When H interstitial near the amorphous ZrO₂/amorphous SiO₂ interface (on the a-ZrO₂ side, 4.6 Å from interface 1, bonds: 1 O at charge +1, 3 Zr at charge -1) is calculated with HSE06 hybrid DFT (remark: one site in one model; its depth differs with its charge; this method missed its lab check), the +1/-1 trap level above the valence band edge of amorphous ZrO₂ is 3.96 eV, the E_c − E(+1/-1), amorphous ZrO₂ is 1.10 eV, the +1/-1 trap level above the valence band edge of amorphous SiO₂ is 4.66 eV and the E_c − E(+1/-1), amorphous SiO₂ is 2.81 eV.
When H interstitial near the amorphous ZrO₂/amorphous Al₂O₃ interface (amorphous Al₂O₃ layer, 0.6 Å away from interface 1, bonded to 1 oxygen when the charge is +1, and to 1 aluminum and 1 zirconium when it is -1) is calculated with HSE06 hybrid DFT (remark: one site in one model; a metastable level; the H stays a proton, with its electrons on the stack's own atoms; this method missed its lab check), the +1/0 trap level above the valence band edge of amorphous ZrO₂ is 4.64 eV, the E_c − E(+1/0), amorphous ZrO₂ is 0.42 eV, the +1/0 trap level above the valence band edge of amorphous Al₂O₃ is 4.67 eV, the E_c − E(+1/0), amorphous Al₂O₃ is 0.77 eV, the 0/-1 trap level above the valence band edge of amorphous ZrO₂ is 2.95 eV and the E_c − E(0/-1), amorphous ZrO₂ is 2.11 eV.